[an optimally tuned hybrid (PBE-based)] BaPb3S4 (Pm-3m): optimally tuned αSR = 25.2 %, WF spread Ω for the orbital used to tune the hybrid = 2.62 Å²
[an optimally tuned hybrid (PBE-based)] CsSi3BP4 (P21/m): optimally tuned αSR = 21.2 %, WF spread Ω for the orbital used to tune the hybrid = 2.85 Å²
[an optimally tuned hybrid (PBE-based)] Li3Ti3Ta5Ir8Si8 (Pmm2): optimally tuned αSR = 9.1 %, WF spread Ω for the orbital used to tune the hybrid = 2.57 Å²
[an optimally tuned hybrid (PBE-based)] Ba4Sb2O (I4mm): optimally tuned αSR = 30.4 %, WF spread Ω for the orbital used to tune the hybrid = 4.71 Å²
[an optimally tuned hybrid (PBE-based)] Ag2Hg4Cd2In2TeS9 (C2): optimally tuned αSR = 31.3 %, WF spread Ω for the orbital used to tune the hybrid = 2.56 Å²
[an optimally tuned hybrid (PBE-based)] perovskite CdHfO3: optimally tuned αSR = 24.3 %, WF spread Ω for the orbital used to tune the hybrid = 1.50 Å²
[an optimally tuned hybrid (PBE-based)] CsAs2S3 (Imm2): optimally tuned αSR = 30.1 %, WF spread Ω for the orbital used to tune the hybrid = 2.55 Å²
[an optimally tuned hybrid (PBE-based)] CdCl2 (P-3m1): optimally tuned αSR = 40.1 %, WF spread Ω for the orbital used to tune the hybrid = 1.76 Å²